First-principles data

| Compound | Symmetry | Case | Theory | Lowest optical phonon at the zone centre (negative if imaginary) [cm⁻¹] |
|---|---|---|---|---|
| L12 SnPd$_3$ | Pm$\bar{3}$m, No. 221 | - | r²SCAN | 105.3 |
| Cd$_4$ZnS$_2$Se$_3$ | R3m, No. 160 | +1% biaxial strain parallel to (0001) | PBEsol | 25.77 |
| SrPtWO6 | P312 | - | r²SCAN | 95.29 |
| La3As2Se | Immm | - | SevenNet-0 (machine-learned potential) | 62.50 |
| Pt3Al | Pm-3m | - | r²SCAN | 99.47 |
| Au2SnSTe2 | P3m1 | - | r²SCAN | -98.28 |
| CuPt | P4/nmm | - | HSE06 | 90.06 |
| Sr2Cu2Al | Immm | - | MACE-MPA-0 (machine-learned potential) | 79.71 |